crystal & symmetry & system & method & remark & result \\
\hline
trigonal Ga3InSe2S2 & P3m1 & - & PBE+D3(BJ) & - & a 3.747 angstrom; unit-cell edge length c 15.95 angstrom \\
monoclinic HfIn5ScMgO12 & C2 & - & MACE-MPA-0+D3(BJ) (machine-learned potential) & - & highest Γ-point phonon frequency of the simulation cell 747.0 cm^-1 \\
Zn5Se2Te3 & Cm & - & PBEsol & - & a 7.235 angstrom; b lattice parameter 4.177 angstrom; unit-cell edge length c 17.18 angstrom \\
zirconium nitride chloride (ZrNCl) & - & Cl-site S (S_Cl) in a sheet, 1 in 8 & PBE & doubtful: the moment doesn't fit the electron count, so bands are partly filled on this k-mesh & net spin magnetisation per cell 0.778 Bohr magnetons; largest atomic spin magnetic moment 0.364 Bohr magnetons \\
(100) orthorhombic NbTaAsP surface & Imm2 & 6.7 Å film & PBEsol & - & average nearest-neighbour interatomic distance 2.471 angstrom; slab thickness d between the centres of the outermost atoms 5.345 angstrom; min. internuclear distance 2.366 angstrom \\
Ru2Ir & P-3m1 & - & PBEsol & - & volume per atom 13.6 Å3/atom \\
(100) orthorhombic Si2CGe surface & Pmn2_1 & 10.0 Å film & PBEsol & doubtful: it includes the strain energy of another functional's geometry & surface energy 0.72 J/m² \\
In2AlSb2As & P3m1 & (11-20) surface, 8.9 Å film & PBE & - & EA 3.82 eV \\